Simulation summary

Formula, Space group, Functional, Density of states within about 0.4 eV of the Fermi level [states/eV per atom]
In₃PtMg₁₂, #123, r²SCAN, 0.391